o-HfO₂ (#29), substitutional Si on the Hf site neighboring an O vacancy (SiHf–VO), charge +1, spin 1/2, on the O site with 4 Hf at a mean 2.18 Å, about C1 symmetry, nucleus: Hf with 7 O at 2.06 to 2.24 Å, 3.77 Å from the atom with the most spin by r2SCAN on HSE06 geometries (remark: hardly checked against measurements for such a metal; the electron may be partly the host's own; the orbital term is left out, and may be large; the isotropic part lacks core polarization) → A_iso(¹⁷⁷Hf) 13.2 MHz, ¹⁷⁷Hf anisotropic hyperfine parameter b (A∥ = a + 2b) 0.52 MHz
HfZrO₄ (#7), substitutional Ta on the Hf site neighboring a H interstitial defect (Ta(Hf)–Hᵢ), polar orthorhombic phase, Hf and Zr in alternate (001) planes, charge -1, spin 1/2, about C1 symmetry, nucleus: Hf with 7 O at 2.09 to 2.33 Å and 1 H at 2.44 Å, 3.43 Å from the atom with the most spin by DD-PBE0 on HSE06 geometries (remark: hardly checked against measurements for such a metal; the isotropic part lacks core polarization) → A_iso(¹⁷⁷Hf) -0.42 MHz, ¹⁷⁷Hf anisotropic hyperfine parameter b (A∥ = a + 2b) 1.76 MHz
zircon-type HfSiO₄, substitutional Co on the Hf site (CoHf), charge -2, spin 3/2, about Cs symmetry, nucleus: Hf with 8 O at 2.04 to 2.33 Å, 3.5 Å from the atom with the most spin by r2SCAN on HSE06 geometries (remark: hardly checked against measurements for such a metal; the isotropic part lacks core polarization) → A_iso(¹⁷⁷Hf) -0.99 MHz, ¹⁷⁷Hf anisotropic hyperfine parameter b (A∥ = a + 2b) 0.08 MHz